GGA-PBEsol predicts that GeTe2 (germanium ditelluride) (#60) has a volume of 28.7 Å³/atom. r²SCAN predicts that Mn2NbSc (#123) has a volume of 17.6 Å³/atom.